Calculations on CdZn$_{5}$S$_{5}$Se (P3m1) with PET-OMAD-S (machine-learned potential) (remark: without LO-TO splitting) yield a top zone-centre optical mode of 347 cm⁻¹.
Calculations on CoNi2In3 (P-3m1) with PBEsol+DMFT yield a computed band gap E$_{g}$ of 0.00 eV.
With r²SCAN+D3(BJ), we obtain for Mo$_{2}$WVSe$_{5}$Te$_{3}$ (Pm) (at 3 GPa) a computed band gap E$_{g}$ of 0.00 eV.
With r²SCAN+rVV10+SOC, we obtain for CdHg2ZnTe4 (P-4m2) a mean atomic volume of 32.8 Å^3/atom.
With r2SCAN, we obtain for Rh$_{3}$Ni$_{3}$Cu$_{2}$Al$_{8}$ (P4/mmm) an incompressibility of 178 GPa.
With SevenNet-l3i5 (machine-learned potential), we obtain for Al$_{4}$SiO$_{4}$ (Cmc2$_{1}$) a lowest q = 0 optical phonon frequency ν$_{opt}$ (minus sign if imaginary) of 89.06 cm⁻¹.
With rev-vdW-DF2, we obtain for Sn$_{2}$TeSe$_{6}$ (P$\bar{3}$1m) a formation energy of -0.23 eV atom⁻¹.
With PBEsol+SOC, we obtain for Co$_{2}$Pt$_{2}$PdNi (P4mm) (+0.75% biaxial strain in the (001) plane) a total magnetic moment per atom of 0.90 μB per atom.